Calculated properties

We ran HSE on a defect pair of substitutional Ca on the Zr site and substitutional N on the O site in monoclinic zirconium oxide (P21/c, no. 14) (charge +2, spin 1/2, on the O site with 3 Zr at a mean 2.09 Å, about C1 symmetry, nucleus: Zr with 7 O at 2.04 to 2.49 Å, 3.41 Å from the atom with the most spin) (remark: the isotropic part is numerically unsure by about 3 MHz; the isotropic part lacks core polarization) and found that its zirconium-91 principal hyperfine coupling (smallest in magnitude) is -5.38 MHz, its ⁹¹Zr hyperfine interaction tensor eigenvalue of second-largest magnitude is -5.52 MHz and its largest-magnitude principal value of the ⁹¹Zr hyperfine tensor is -9.87 MHz.

We ran HSE on a defect pair of substitutional C on the O site and substitutional C on the O site in ordered Hf0.5Zr0.5O2 (Pc, no. 7) (polar orthorhombic phase, Hf and Zr in alternate (001) planes, charge +1, spin 1/2, on the O site with 2 Hf and 2 Zr at a mean 2.19 Å and the O site with 2 Hf and 2 Zr at a mean 2.19 Å, about C1 symmetry, nucleus: Zr with 5 O at 2.04 to 2.25 Å and 2 C at 2.24 to 2.27 Å, 2.24 Å from the atom with the most spin) (remark: hardly checked against measurements for such a metal; this charge is never the stable one; much of the isotropic part may be the PAW potential's error; the isotropic part is numerically unsure by about 3 MHz; the orbital term is left out, and may be large; the isotropic part lacks core polarization) and found that its zirconium-91 principal hyperfine coupling (smallest in magnitude) is 11.6 MHz, its ⁹¹Zr hyperfine interaction tensor eigenvalue of second-largest magnitude is 34.6 MHz and its largest-magnitude principal value of the ⁹¹Zr hyperfine tensor is 47.6 MHz.